{"compound": "CaPtZnGa", "space_group": "No. 160", "method": "PET-OMAD-S (machine-learned potential)", "volume [Å³/atom]": 20.2}